| formula | space group | system | theory | remark | result |
|---|---|---|---|---|---|
| Ta4PtNi | P4/mcc | (101) surface, 5.9 Å film | DFT (r2SCAN) | - | specific surface energy 2.8 J m⁻² |
| Cu2Co2Cl6IBr | P1 | - | DFT (LDA) | doubtful: it includes the strain energy of another functional's geometry | mixing enthalpy with respect to P1 CuCoCl3I and P1 CuCoCl3Br 0.590 meV per atom |
| NaO2Cl(100) surface | C2/c | t_film = 8.7 Å | r2SCAN+rVV10 | - | electron affinity χ 2.5 eV |
| La2Cu2O5 | Pbam | indium substitutional on copper, on 1 of 8 sublattice sites | DFT (PBEsol) | - | ΔE_sub -0.6 eV |
| MnWN2 | P63/mmc | tin substitutional on tungsten, on 1 of 8 sublattice sites | optPBE-vdW | doubtful: it includes the strain energy of another functional's geometry | ΔE_sub 4.9 eV |
| AgGeAsO5 | C2/c | neutral missing germanium atom, simulation box of 32 atoms | hybrid DFT (HSE06) | - | calculated occupied-unoccupied gap 1.522 eV; net spin magnetisation per cell 0.000 μB; largest atomic spin magnetic moment 0.505 μB |
| Ge4Sn | C2/m | - | DFT (PBEsol) | - | cell volume per atom 25 Å³ per atom |
| HfIr2Zn | Fm-3m | - | hybrid DFT (HSE06) | - | density of states within about 0.2 eV of the Fermi energy 0.062 states/eV per atom |
| YAsO(100) surface | Imm2 | t_film = 3.9 Å | SevenNet-l3i5 (machine-learned potential) | doubtful | specific surface energy 0.7 J m⁻² |
| δ-titanium hydride(111) surface | Fm-3m | t_film = 12.6 Å | DFT (LDA) | - | vacuum work function 4.5 eV |
| MoP2 | Cmc21 | Cd substituting for Mo, 1 in 12 | PET-OMat-S (machine-learned potential) | - | ΔE_sub 3.8 eV |
| Cs4CuNi3As4 | P1 | - | hybrid DFT (HSE06) | doubtful: it includes the strain energy of another functional's geometry | mixing enthalpy with respect to C2/m CsCuAs and C2/m CsNiAs 2.926 meV per atom |
| TaNi5(100) surface | C2/m | t_film = 3.8 Å | PET-OMat-S (machine-learned potential) | - | specific surface energy 2.4 J m⁻² |
| UAsSb | P4/nmm | neutral missing antimony atom, vs. pure elements, 24 atoms/cell | SOGGA11 | doubtful: it includes the strain energy of another functional's geometry | ΔEf 1.0 eV |
| KAgF6 | R-3m | - | DFT (PBEsol) | - | cell volume per atom 15 Å³ per atom |
| Cd3O2Cl2(001) surface | P21/c | t_film = 14.9 Å | DFT (r2SCAN) | - | mean nearest-neighbor separation 2.277 Å; geometric slab thickness excluding atomic radii 14.08 Å; minimum interatomic distance 2.032 Å |
| barium azide(010) surface | P21/m | t_film = 4.3 Å | HISS | - | electron affinity χ 1.6 eV |
| zinc telluride | - | vanadium substitutional on zinc, with 6.25% vanadium | DFT (r2SCAN) | - | a 6.128 Å; average distance from the dopant site to its 4 nearest neighbors 2.706 Å; relative change in mean atomic volume 0.677 % |
| tungsten diarsenide | C2/m | bismuth substitutional on arsenic (8-fold site), on 1 of 24 sublattice sites | r2SCAN+SOC | - | density of states within about 0.4 eV of the Fermi energy 0.385 states/eV per atom |
| ScAu2AgGa2(11-20) surface | P-3m1 | t_film = 8.9 Å | hybrid DFT (HSE06) | - | calculated bandgap energy 0.0 eV |
| Ni2ZnAl2(0001) surface | P-3m1 | t_film = 14.6 Å | hybrid DFT (HSE06) | - | calculated bandgap energy 0.0 eV |
| CoAg2Cu(11-20) surface | R3m | t_film = 5.4 Å | hybrid DFT (HSE06) | doubtful | density of states within about 0.2 eV of the Fermi energy 0.341 states/eV per atom; near-EF spin polarization -15.59 % |
| Ti2Pd5Cu | I4/mmm | - | DFT (PBEsol) | - | cell volume per atom 14 Å³ per atom |
| Y3Fe2B2N3 | I4/mmm | - | DFT (PBEsol) | - | polycrystalline transverse sound velocity 4.317 km s⁻¹; Debye temperature from elastic wave velocities 627.0 K |